Calculated properties

Al4Be15O21 [P31m, No. 157]; G₀W₀@r2SCAN, before the exciton; calculated band gap by G0W0, before the exciton: 9.04 eV
C14H6N6Se [P-1, No. 2]; G₀W₀@r2SCAN, before the exciton; calculated band gap by G0W0, before the exciton: 1.68 eV
InVO4 [Cmcm]; G₀W₀@r2SCAN, before the exciton; calculated band gap by G0W0, before the exciton: 5.36 eV
As2O3 [Cc]; G₀W₀@r2SCAN, before the exciton; calculated band gap by G0W0, before the exciton: 6.32 eV
t-ZrO2; G₀W₀@r2SCAN, before the exciton; calculated band gap by G0W0, before the exciton: 6.10 eV
Zn7Be5Si6O24 [P1]; G₀W₀@r2SCAN, before the exciton; calculated band gap by G0W0, before the exciton: 7.00 eV
Mg4BeSi5F30 [P1]; G₀W₀@r2SCAN, before the exciton; calculated band gap by G0W0, before the exciton: 13.57 eV
ScNaGeS4 [Pnma, No. 62]; G₀W₀@r2SCAN, before the exciton; calculated band gap by G0W0, before the exciton: 3.44 eV